First-principles data

Compound; System; Theory; Remark; C_Q(⁶⁹Ga) [MHz]
wurtzite GaN; N-site Ge (Ge_N), charge +2, spin 3/2, about C3v symmetry, nucleus: Ga with 4 N at 1.92 to 1.96 Å, 5.0 Å from the atom with the most spin, mean of 6 alike; r2SCAN on HSE06 geometries; the sign means little, as η is near 1; -11.0